[PET-OMat-S (machine-learned potential)] Os3As2 (P-3m1), applied [0001]–[11-20] shear of +3%: E_strain = 3.011 meV/atom, shear stress component = 2.039 GPa
[r2SCAN] MgCa2PAs (Cmc2_1), (010)-plane biaxial strain: +2.4%, cell clamped out of plane: E_strain = 10.42 meV/atom, ⟨σ_∥⟩ (tension positive) = 2.693 GPa
[MACE-MPA-0 (machine-learned potential)] Ba2GeO4 (I4/mmm), +1% axial strain in the [001] direction: E_strain = 0.580 meV/atom, uniaxial stress σ (positive in tension) = 1.176 GPa
[r2SCAN] La2Cs2SSe3 (P3m1), (0001)-plane biaxial strain: +1.5%, cell clamped out of plane: E_strain = 4.145 meV/atom, ⟨σ_∥⟩ (tension positive) = 1.213 GPa
[LDA] SnCd4Se5 (I-4), +1% biaxial strain in the (001) plane: E_strain = 0.559 meV/atom, ⟨σ_∥⟩ (tension positive) = 0.304 GPa
[r2SCAN] TiZrHfBa3O9 (P3m1), +1% (0001) biaxial strain: E_strain = 2.990 meV/atom, ⟨σ_∥⟩ (tension positive) = 3.372 GPa
[GFN1-xTB (tight binding)] AlIn3P2As2 (P3m1), -1.5% axial strain in the [1-100] direction: E_strain = 1.023 meV/atom, uniaxial stress σ (positive in tension) = -0.843 GPa
[r²SCAN+D3(BJ)] AgNCO (P2_1/m), -1% (001) biaxial strain: E_strain = 0.279 meV/atom, ⟨σ_∥⟩ (tension positive) = -0.321 GPa
[SCAN] rock-salt PbSe (Fm-3m), applied [001]–[110] shear of +1.8%: E_strain = 0.530 meV/atom, shear stress component = 0.327 GPa
[r²SCAN+D3(BJ)] chalcopyrite AlCuS2 (I-42d), +3% axial strain in the [001] direction: E_strain = 3.424 meV/atom, uniaxial stress σ (positive in tension) = 2.095 GPa
[PET-MAD-S 1.6+D3(BJ) (machine-learned potential)] Al2BP2As (P3m1), -0.5% (0001) biaxial strain: E_strain = 0.590 meV/atom, ⟨σ_∥⟩ (tension positive) = -1.056 GPa
[r²SCAN+D3(BJ)] Bi4As2Se3 (P-3m1), -3% uniaxial strain along [1-100], other dimensions held: E_strain = 8.675 meV/atom, uniaxial stress σ (positive in tension) = -3.410 GPa
[PBEsol] AlScN2 (P3m1), (0001)-plane biaxial strain: -2.4%, cell clamped out of plane: E_strain = 18.41 meV/atom, ⟨σ_∥⟩ (tension positive) = -10.27 GPa
[HISS+SOC] Sn3Pb3S2Se4 (P-3m1), +2.25% axial strain in the [1-100] direction: E_strain = 2.853 meV/atom, uniaxial stress σ (positive in tension) = 1.252 GPa
[r2SCAN] Cd3Zn2SSe4 (Imm2), (001)-plane biaxial strain: +1.5%, cell clamped out of plane: E_strain = 4.330 meV/atom, ⟨σ_∥⟩ (tension positive) = 1.746 GPa
[r2SCAN] tetragonal SrC2, -1.5% (001) biaxial strain: E_strain = 3.501 meV/atom, ⟨σ_∥⟩ (tension positive) = -1.948 GPa
[PBEsol] Ga4NP2As (Cm), +2.4% biaxial strain in the (001) plane, other dimensions held: E_strain = 13.60 meV/atom, ⟨σ_∥⟩ (tension positive) = 4.743 GPa
[PBEsol] Na4H2O2BrCl (Pm), -2% axial strain in the [010] direction: E_strain = 1.181 meV/atom, uniaxial stress σ (positive in tension) = -1.208 GPa
[LDA] IrZrSb (F-43m), -3.6% (001) biaxial strain: E_strain = 48.48 meV/atom, ⟨σ_∥⟩ (tension positive) = -10.83 GPa
[GFN1-xTB (tight binding)] Al2Ga2As3Sb (Cmm2), +3% uniaxial deformation along [010], cell otherwise fixed: E_strain = 6.389 meV/atom, uniaxial stress σ (positive in tension) = 2.791 GPa
[SevenNet-0+D3(BJ) (machine-learned potential)] BiSb3STe5 (Pm), +2.4% uniaxial strain along [001]: E_strain = 1.516 meV/atom, uniaxial stress σ (positive in tension) = 0.620 GPa
[MS1] LiInTe2 (P-3m1), +0.75% uniaxial strain along [11-20]: E_strain = 0.161 meV/atom, uniaxial stress σ (positive in tension) = 0.349 GPa
[PBEsol] ZrCs2Br5I (I4mm), (100)-plane biaxial strain: +1.6%, cell clamped out of plane: E_strain = 1.382 meV/atom, ⟨σ_∥⟩ (tension positive) = 0.356 GPa
[mBEEF] In2Al2P3As (R3m), +2% uniaxial strain along [0001]: E_strain = 3.834 meV/atom, uniaxial stress σ (positive in tension) = 2.631 GPa